First-principles data

- Mg2 O4 Ti1 in Pbam, niobium replacing titanium (NbTi), 1 in every 4 substituted: PBEsol (remark: doubtful) cell spin magnetic moment 0.000 Bohr magnetons, maximum site-projected spin moment 0.094 Bohr magnetons